Calculated properties

## ordered CdS0.75Se0.25 (Cm), at a pressure of 4 GPa
PBE results
cell parameter a: 15.33 Å
lattice parameter b: 4.152 Å
c: 7.186 Å
mass per unit volume: 5.135 g/cc
average nearest-neighbor distance: 2.527 Å
shortest Se–neighbor distance in the first coordination shell: 2.598 Å

## titanium platinum nickel silicide (Ti4PtNi3Si4) (Pm)
r²SCAN results
ΔH_f: -0.9 eV per atom

## InAl2AsSb2 (Cm)
PBEsol results
volume per atom: 29 A^3/atom

## Ta2WMoS8 (Pmm2), -2% biaxial strain in the (010) plane
r2SCAN+D3(BJ) results
near-Fermi-level density of states (DOS, window half-width ≈ 0.4 eV): 0.392 states/eV per atom
E_strain: 14.24 meV/atom
average in-plane stress (tensile positive): -6.038 GPa

## TaIr3 intermetallic (Pm-3m), same cell size and shape as FeIr3
PET-OMat-S (machine-learned potential) results
Hill-averaged shear modulus G_H: 264.0 GPa
isotropic Young's modulus in the Voigt–Reuss–Hill (VRH) scheme: 665.7 GPa
stiffness matrix element C11: 705.8 GPa
stiffness matrix element C12: 342.9 GPa
stiffness matrix element C44: 339.5 GPa
Poisson's ratio (Hill): 0.261

## RuCoNiGe6 (P3m1)
MACE-MPA-0 (machine-learned potential) results
Hill-averaged shear modulus G_H: 30.90 GPa
isotropic Young's modulus in the Voigt–Reuss–Hill (VRH) scheme: 85.44 GPa
stiffness matrix element C11: 155.3 GPa
stiffness matrix element C12: 98.43 GPa
stiffness matrix element C13: 103.7 GPa
stiffness matrix element C33: 172.0 GPa

## La2Ag17 (R-3m)
PET-OMat-S (machine-learned potential) results
bulk elastic modulus: 75 GPa

## Sn2ZrTiO6 (R3m)
PBE results
remark: without LO-TO splitting
top zone-centre optical mode: 758 cm^-1

## SnO (Pmn21)
PBE+D3(BJ) results
remark: without LO-TO splitting
top zone-centre optical mode: 463 cm^-1

## Ge4WZrO8 (P2/m)
RPBE results
remark: doubtful
near-Fermi-level density of states (DOS, window half-width ≈ 0.4 eV): 0.241 states/eV per atom

## scandium gallium oxide (ScGaO3) (R32), at a pressure of 4 GPa
PBE results
electron band mass: 0.44 m₀

## lithium silver antimonide (LiAg2Sb) (Fm-3m)
PBE+D3 results
remark: without LO-TO splitting
top zone-centre optical mode: 233 cm^-1

## Pb3Mg2S3Se2 (R3m)
PET-OMat-S (machine-learned potential) results
volume per atom: 24 A^3/atom

## barium strontium titanium oxide (Ba2SrTi3O9) (Amm2), under biaxial strain of -0.8% in the (001) plane
rigid-ion Morse (force field) results
remark: doubtful
volume per atom: 12 A^3/atom

## NbTaC2 (P4/mmm)
r²SCAN results
volume per atom: 11 A^3/atom

## HfTiNb2Si8 (Imm2)
PBE results
remark: doubtful: it includes the strain energy of another functional's geometry
ΔH_f: -0.5 eV per atom

## barium calcium zirconium oxide (BaCaZr2O6) (Amm2)
LDA results
calculated bandgap: 3.3 eV

## lanthanum nickel silicide (LaNi2Si3) (P6/mmm), under biaxial strain of +2.4% in the (0001) plane
PBEsol results
cell parameter a: 5.316 Å
c: 3.752 Å
mass per unit volume: 6.159 g/cc
average nearest-neighbor distance: 2.531 Å
shortest La–neighbor distance in the first coordination shell: 3.069 Å
maximum distance from La to its first-shell neighbors: 3.253 Å

## magnesium cadmium mercury sulfide (Mg2Cd3Hg3S8) (P222)
HSE06@PBE results
calculated bandgap: 1.9 eV

## Cu2InSb (P4/mmm), on the lattice of Ag2InSb
PBEsol results
average nearest-neighbor distance: 3.059 Å
Cu-site bond length averaged over the 12 nearest neighbours: 3.085 Å

## MgScSe2I (I-4m2), at a pressure of 4.5 GPa
PBEsol results
remark: without LO-TO splitting
top zone-centre optical mode: 333 cm^-1

## MoTaSi2 (R-3m)
r²SCAN results
volume per atom: 16 A^3/atom

## LaFeAl2O6 (P4/mmm)
r²SCAN results
remark: not the ground state
volume per atom: 10 A^3/atom

## LiCrF4 (I41/amd)
PBE results
ΔH_f: -2.6 eV per atom